Computed values

At the PBEsol+SOC level, NiFe2Mn [No. 123] (remark: doubtful) shows a computed energy band gap of 0.00 eV.